Calculated properties

intermetallic CaYAl6 (space group Pmm2) / r2SCAN / lightness in the CIE L*a*b* color space 85 / a* 0.00 / CIE b* 0.00 / CIELAB chroma C* 0.00
intermetallic YAu6Sn (space group C2/m) / r2SCAN / lightness in the CIE L*a*b* color space 87 / a* -1 / CIE b* 6 / CIELAB chroma C* 6
BNRhSr (space group P4/nmm) / r2SCAN / lightness in the CIE L*a*b* color space 73 / a* -1 / CIE b* 4 / CIELAB chroma C* 4
intermetallic NbNi4Al3 (space group R-3m) / r2SCAN / lightness in the CIE L*a*b* color space 75 / a* 1 / CIE b* 0.00 / CIELAB chroma C* 1
B2CRh2U (space group I4/mmm) / r2SCAN / lightness in the CIE L*a*b* color space 79 / a* 0.00 / CIE b* 3 / CIELAB chroma C* 3
Ni3Cu4Ge2 (space group P-62m) / r2SCAN / lightness in the CIE L*a*b* color space 79 / a* 1 / CIE b* 9 / CIELAB chroma C* 9
barium palladium silicide (BaPd2Si) (space group R-3m) / r2SCAN / lightness in the CIE L*a*b* color space 76 / a* 0.00 / CIE b* 5 / CIELAB chroma C* 5
CaCu2In (space group Pmma) / r2SCAN / lightness in the CIE L*a*b* color space 84 / a* 0.00 / CIE b* 8 / CIELAB chroma C* 8
intermetallic Ca2Rh3ZnGa4 (space group P-4m2) / r2SCAN / lightness in the CIE L*a*b* color space 81 / a* 4 / CIE b* 5 / CIELAB chroma C* 6
SrAu2In2 (space group P4/nmm) / r2SCAN / lightness in the CIE L*a*b* color space 88 / a* -2 / CIE b* 6 / CIELAB chroma C* 6
MgPd2Zn2 (space group P4/mbm) / r2SCAN / lightness in the CIE L*a*b* color space 80 / a* 0.00 / CIE b* 2 / CIELAB chroma C* 2
barium rhodium nitride (BaRhN) (space group P42/mmc) / r2SCAN / lightness in the CIE L*a*b* color space 65 / a* 18 / CIE b* -5 / CIELAB chroma C* 19
Cu3PSe4 (space group P-43m) / r2SCAN / lightness in the CIE L*a*b* color space 66 / a* 0.00 / CIE b* 2 / CIELAB chroma C* 2
TmAl (space group Pbcm) / r2SCAN / lightness in the CIE L*a*b* color space 79 / a* 2 / CIE b* 3 / CIELAB chroma C* 4
ScHfFeCu (space group P4mm) / r2SCAN / lightness in the CIE L*a*b* color space 73 / a* -1 / CIE b* 1 / CIELAB chroma C* 1
La4Bi2N (space group I4/mmm) / r2SCAN+rVV10 / lightness in the CIE L*a*b* color space 65 / a* -2 / CIE b* 1 / CIELAB chroma C* 3